DFT results

When Zr₄TaC₅ [#87] is calculated with HISS, the calculated band gap is 0.00 eV.